Within PBEsol on HSE06 geometries, a Zn substitutional on Al next to a Zn substitutional on Al in AlN (charge 0, spin 1, about Cs symmetry, nucleus: N with 3 Al at 1.90 Å and 1 Zn at 2.30 Å, 3.16 Å from the atom with the most spin) (remark: not a gapped ground state in this method; sensitive to the k-mesh) is found to have an a_iso(¹⁴N) of 5.87 MHz, a nitrogen-14 anisotropic hyperfine parameter (A∥ − a)/2 of 9.24 MHz, a ¹⁴N nuclear quadrupole coupling constant of 3.30 MHz and a net unpaired spin inside the atomic Voronoi polyhedron of 0.414 electrons.